The etch step (*O)3Si(OH) + HCl(g) → (*O)3SiCl + H2O(g) (HCl replacing OH) on α-quartz SiO2(10-10) with 7.6 vicinal silanols per nm² (1.31 nm² cell) was studied in HSE06-D3(BJ)//r2SCAN+rVV10 (remark: not checked against measurements), where its adsorption energy before reaction (negative if bound) equals -0.42 eV, its reaction energy (from the separated reactants to the separated products) equals 0.54 eV, its reaction energy (from the separated reactants to the adsorbed products, before desorption) equals -0.08 eV and its desorption energy of the gaseous product equals 0.63 eV.
the transition structure for Rh(NH2)2Cl(CO) formation from RhCl(CO) and N2H4 by gas-phase oxidative addition (singlet PES) was studied in ωB97X-D3(BJ) (remark: spin-contaminated), where its magnitude of the imaginary frequency equals 904 cm-1, its total Hirshfeld charge on the first reactant's atoms equals -0.09 e and its magnitude of the net spin population on the first reactant's atoms equals 0.44.
a single N-for-O substitution in amorphous-phase InGaZnO4 (EF = EC, μ = ½E(N2) and ½E(O2), site with original d(O–Ga) = 1.84 Å, d(O–Zn) = 1.96 Å, d(O–In) = 2.19 Å) was studied in HSE06 (relaxed in HSE06) (remark: a learned potential made the glass; not checked against measurements, and a related check on crystals missed; one site in one model; includes a lasting rearrangement of the glass), where its formation energy (charge +1) equals 5.70 eV and its formation energy (charge -1) equals 4.00 eV.
Within PBEsol ΔSCF on r2SCAN+rVV10 geometries, a C atom (in C6H5CoO; bonded to H, 2 C and Co; one of 5 alike) of the adsorbed product of the step CoCp(CO)2 → Co(C5H5)(CO)* + CO* on bare W(110) (coverage 0.88 per nm²) (remark: its lab check passed, but had no case like this; the product may have lower forms) is found to have a core-level C 1s binding energy (from the Fermi level, calibrated to one measured line) of 284.53 eV.
Within harmonic transition-state theory on RPBE//rev-vdW-DF2, SiBr2* → SiBr* + Br* on the Si-terminated (10-11) surface of hexagonal MoSi2 (remark: the surface itself rearranges) is found to have a log10 of the backward rate constant in s⁻¹ (300 °C, per site at unit coverages) of 6.5.
Within PBE0-D3(BJ)//ωB97X-D3(BJ), the dissociative attachment process e + SbOBr → O + SbBr⁻ in the gas phase (remark: not checked against measurements) is found to have a thermochemical threshold energy at 0 K of 2.67 eV.
Within r2SCAN+rVV10, the reaction Ru(chd)(CO)3 → Ru(chd)(CO)3* (between the inhibitors; Ru(chd)(CO)3 = tricarbonyl(1,3-cyclohexadiene)ruthenium) at a full inhibitor layer of (dimethylamino)trimethylsilane (bound by SiMe3(NMe2) → SiC5H14N* + ½ H2; 1.9 per nm²) on pristine Ru(0001) (slab cell with a surface area of 1.57 nm²) (remark: not checked against measurements; the inhibitors move aside, over an unknown barrier; the top may be a constrained point on the way into the layer) is found to have a transition-state energy (relative to the separated reactants) of -0.50 eV and an activation barrier (from the adsorbed state) of 0.01 eV.
substitutional Ni on the Rh site at the Σ3 (111)[1-10] symmetric tilt grain boundary of CsCl-type RhAl (solute concentration at the boundary of 1 atom/0.61 nm²) was studied in GGA-PBEsol (remark: not checked against measurements; the fracture surfaces are metastable), where its Rice-Wang change in the work of separation per solute atom (negative if embrittling) (solute at its most stable site on either fracture surface) equals -0.62 eV.
A C atom (in C2F3O2; bonded to 3 F and C) of reacted CF3COOH (split into C2F3O2 (on Si) and H (on N)) on non-crystalline Si3N4 functionalized with NH2 at 4.3 groups/nm² and NH at 4.3 groups/nm² (surface concentration Γ = 0.86 nm⁻²) was studied in r2SCAN on r2SCAN+rVV10 geometries (remark: one small patch, and a learned potential made the glass; the surface is metastable, as it has a lower form; other products may be lower), where its Bader charge of C (ground state) equals 1.89 e.
The reaction Ge-O + H2O → Ge-OH + H-O of one molecule with one Ge-O bond in amorphous GeO2 (at one 1.75 Å bond picked for a low transition state, with the attacked Ge bonded to 4 O, and the leaving O to 2 Ge at an angle of 126° to the bond, at the transition state) was studied in r2SCAN+rVV10 (remark: a learned potential made the glass), where its Bader charge of the attacked Ge equals 2.55 e, its Bader charge of the leaving O equals -1.23 e, its Bader charge of the molecule's O equals -1.29 e and its Bader charge of the transferred H equals 0.64 e.
A Si atom (bonded to 3 O at 1.55 to 1.56 Å; 0.0 Å from the defect's centre; 4.5 Å into the amorphous SiO2 from the interface) at a Si dangling bond (backed by three O) (charge +1; 4.5 Å into the amorphous SiO2 from the interface) in a stack of SiO2 layer on the (111) surface of silicon was studied in HSE (remark: one small model of the interface), where its intrinsic-atomic-orbital (IAO) charge of Si (ground state) equals 1.91 e.
one Sc adatom on unsupported graphene with a double vacancy whose 4 dangling bonds are each capped by one H (as adsorbed) was studied in r2SCAN+rVV10 (remark: this method missed its lab check), where its distance from the sheet's mid-plane equals 1.04 Å.